First-principles data

HSE06 hybrid DFT gives substitutional vanadium on the Hf site in Hf₂Ti₃Si₄ [P2₁/c] (on 1 of 8 sublattice sites) a density of states within about 0.4 eV of the Fermi level of 0.408 states/eV per atom.

r²SCAN+D3(BJ)-ATM predicts that Sn₄S₃SeTe₄ [P3m1] has a density of states within about 0.4 eV of the Fermi level of 0.248 states/eV per atom.

rev-vdW-DF2 predicts that MgZnPt₃Si [R3m] has a density of states within about 0.4 eV of the Fermi level of 0.253 states/eV per atom.

DFT-LDA predicts that Ti₂SnN [P6₃/mmc] has a density of states within about 0.4 eV of the Fermi level of 0.650 states/eV per atom.